Calculations on a free-standing 2D crystal of hexagonal TiS2 (titanium disulphide) (space group P6_3mc, hexagonal) (5 layers thick) with rVV10 (remark: doubtful) yield a valence band maximum below the vacuum level of 5.97 eV. Calculations on the (11-20) surface of Ga2AlBAs4 (space group R3m) (5.8 Å film) with r²SCAN yield a valence band maximum below the vacuum level of 4.89 eV. With N12, we obtain for a (010)-oriented surface of monoclinic Sc2Te3 (scandium sesquitelluride) (space group C2/c, monoclinic) (film thickness 18.3 Å) a valence band maximum below the vacuum level of 4.54 eV. Calculations on orthorhombic GeHfO8Sn2 (100) (space group Cmmm, orthorhombic) (film thickness 9.9 Å) with vdW-DF3-opt2 yield a valence band maximum below the vacuum level of 7.23 eV. Calculations on the (110) surface of PbPo (space group Fm-3m) (11.6 Å film) with PBEsol yield a valence band maximum below the vacuum level of 4.44 eV. With PBEsol, we obtain for rhombohedral La2MgO6Sn (11-20) (space group R-3, rhombohedral) (film thickness 11.4 Å) a valence band maximum below the vacuum level of 6.03 eV. Calculations on the (001) surface of Ba5Sb4 (space group Cmce) (18.0 Å film) with r²SCAN yield a valence band maximum below the vacuum level of 2.53 eV. With PBEsol, we obtain for the (100) surface of LuCoH3 (space group Cmcm) (3.5 Å film) a valence band maximum below the vacuum level of 2.79 eV. Calculations on rhombohedral ordered PbS0.5Te0.5 (11-20) (space group R3m, rhombohedral) (film thickness 12.8 Å) with r²SCAN yield a valence band maximum below the vacuum level of 4.83 eV. With HSE06, we obtain for a thin film exposing the (11-20) face of BiISr2 (ca. 10 Å thick, in the ordered crystal's own setting, outermost Bi sites occupied by Sb) a valence band maximum below the vacuum level of 3.95 eV. With LDA, we obtain for a free-standing 2D crystal of rhombohedral GeRhTe3 (space group R-3, rhombohedral) (2 layers thick) a valence band maximum below the vacuum level of 5.09 eV. With HSEsol, we obtain for hexagonal Cl2INa (11-20) (space group P6_3/mmc, hexagonal) (film thickness 10.9 Å) a valence band maximum below the vacuum level of 6.66 eV. With HSE06, we obtain for a thin film exposing the (11-20) face of Cl2HRb3 (approximately 9 Å thick, {110} in cubic notation, with potassium replacing the outermost rubidium) a valence band maximum below the vacuum level of 4.51 eV. With HSE06+D3, we obtain for a free-standing 2D crystal of monoclinic Hf2Se8TiZr (space group P2/m, monoclinic) (layer count 1) a valence band maximum below the vacuum level of 5.93 eV. Calculations on a (110)-oriented surface of orthorhombic SrWO4 (strontium tungsten oxide) (space group Cmc2_1, orthorhombic) (film thickness 11.2 Å) with HSE06 (remark: doubtful: the cells may differ in a second way, such as a distortion that only some of them made, so their differences needn't come from the stated change) yield a valence band maximum below the vacuum level of 7.09 eV. Calculations on tetragonal ordered In0.8Al0.2Sb (100) (space group I-4m2, tetragonal) (film thickness 6.9 Å) with HISS yield a valence band maximum below the vacuum level of 5.18 eV. Calculations on a free-standing 2D crystal of monoclinic Br4MgPb (space group P2/m, monoclinic) (2 layers thick) with TASK yield a valence band maximum below the vacuum level of 7.12 eV. With HISS, we obtain for a free-standing 2D crystal of monoclinic HfS8Ti2Zr (space group C2/m, monoclinic) (2 layers thick) a valence band maximum below the vacuum level of 7.06 eV. Calculations on the (110) surface of MgHgSe2 (space group I-42d) (10.6 Å film) with r²SCAN yield a valence band maximum below the vacuum level of 6.05 eV. With MS0, we obtain for a free-standing 2D crystal of monoclinic ordered MoS0.6Se1.4 (space group Cm, monoclinic) (2 layers thick) (remark: doubtful) a valence band maximum below the vacuum level of 5.48 eV. Calculations on the (010) surface of MgCdHgS3 (space group Imm2) (10.3 Å film) with MS-PBEl yield a valence band maximum below the vacuum level of 5.78 eV. Calculations on a sheet of PbGe2Br6 with r²SCAN yield a valence band maximum below the vacuum level of 6.88 eV. With HSE06@PBE, we obtain for the (110) surface of galena (PbS) (space group Fm-3m) (12.5 Å film) a valence band maximum below the vacuum level of 4.92 eV. In the lab, PbS (Fm-3m) shows an ionisation energy of 5 eV (photoemission threshold). With TASK, we obtain for monoclinic N7Sc5Y2 (100) (space group C2/m, monoclinic) (film thickness 10.2 Å) a valence band maximum below the vacuum level of 2.43 eV. With r²SCAN, we obtain for a neutral O vacancy in a sheet of AlOCl (24-atom cell) a valence band maximum below the vacuum level of 8.16 eV. With LDA, we obtain for orthorhombic CuNiS3Sb (010) (space group P2_12_12_1, orthorhombic) (film thickness 11.1 Å) a valence band maximum below the vacuum level of 5.21 eV. Calculations on monoclinic AsSe3Tl (100) (space group P2_1, monoclinic) (film thickness 19.1 Å) with LDA yield a valence band maximum below the vacuum level of 4.93 eV. With MS-PBEl, we obtain for cubic BaBiHgRb (110) (space group F-43m, cubic) (film thickness 5.9 Å) a valence band maximum below the vacuum level of 2.73 eV. With vdW-DF3-opt1, we obtain for trigonal ordered AlAs0.5Sb0.5 (11-20) (space group P3m1, trigonal) (film thickness 4.2 Å) a valence band maximum below the vacuum level of 5.60 eV. With PBEsol, we obtain for monoclinic BiGaIn2S6 (010) (space group P2_1/m, monoclinic) (film thickness 7.6 Å) a valence band maximum below the vacuum level of 6.30 eV. With r²SCAN, we obtain for triclinic Cl2Li (100) (space group P-1, triclinic) (film thickness 10.5 Å) a valence band maximum below the vacuum level of 7.35 eV. With HSE06, we obtain for trigonal HgS3Zn2 (11-20) (space group P3m1, trigonal) (film thickness 5.8 Å) a valence band maximum below the vacuum level of 6.50 eV.